Calculated properties

Task: estimate the r2SCAN result for a Ga atom (neighbours O at 1.86, 1.90 and 1.90 Å; H at 1.54 Å; nearest metal Ga at 3.16 Å; 1.54 Å from the defect) at an O vacancy holding one H (charge -1; as H on metal; the missing O was bonded to 1 In and 2 Ga; nearest metals Ga at 1.5 Å, Zn at 1.6 Å, Zn at 2.3 Å, Ga at 2.5 Å and Ga at 3.0 Å) in amorphous form of InGaZnO<sub>4</sub> (remark: not checked against measurements; a learned potential made the glass; metals trap two of the electrons, and in HSE06 such forms are almost never as stable as charge +1; without the cell's charged background, about 0.2 eV higher per unit of positive charge; with the core hole its sign may differ).
Answer: initial-state Ga 1s binding energy relative to the average for gallium in the defect-free film 0.30 eV and initial-state gallium 1s core-electron binding energy minus that of the same atom without the defect 0.07 eV